DFT results

When the etch step (*Ge)(*GeH)2Ge(OH) + H2O(g) → (*Ge)(*GeH)Ge(OH)2 + *GeH2 (H2O breaking the Ge-Ge chain bond) on Ge(110), with one H on each top Ge atom (1.36 nm² cell) is calculated with transition-state theory on HSE06-D3(BJ)//r2SCAN+rVV10 with a ωB97M-V cluster correction (remark: r2SCAN+rVV10 missed its lab check on barriers), the log10(r/s⁻¹) for barrier crossing per vacant site from the gas at 1 Torr and 25 °C is -29.2, the log10(r/s⁻¹) for barrier crossing per vacant site from the gas at 1 Torr and 250 °C is -15.9, the log10(r/s⁻¹) for barrier crossing per vacant site from the gas at 1 Torr and 600 °C is -8.7, the log10 of the rate constant in s⁻¹ for passage from the adsorbed state through the TS at 25 °C is -25.1, the log10 of the rate constant in s⁻¹ for passage from the adsorbed state through the TS at 250 °C is -9.8 and the log10 of the rate constant in s⁻¹ for passage from the adsorbed state through the TS at 600 °C is -1.7. We ran transition-state theory on rev-vdW-DF2//r2SCAN+rVV10 on the etch step (*N)2Si(OH)2 + H2O(g) → (*N)Si(OH)3 + *NH (H2O breaking the Si-N back bond; once the site has reacted with 1 H2O; the site also has a dative bond to *NH2) on β-Si3N4(0001) with OH and NH coverages of 6.0 and 6.0 nm⁻² (supercell cross-section 1.50 nm²) (remark: r2SCAN+rVV10 missed its lab check on barriers; a higher saddle may lie on the way; includes the relief of any strain from the step before; the surface is metastable, as it has a lower form) and found that its log10(r/s⁻¹) for barrier crossing per vacant site from the gas at 1 Torr and 250 °C is -3.4, its log10(r/s⁻¹) for barrier crossing per vacant site from the gas at 1 Torr and 600 °C is -1.3, its log10 of the rate constant in s⁻¹ for passage from the adsorbed state through the TS at 25 °C is -7.4, its log10 of the rate constant in s⁻¹ for passage from the adsorbed state through the TS at 250 °C is 1.1 and its log10 of the rate constant in s⁻¹ for passage from the adsorbed state through the TS at 600 °C is 5.6.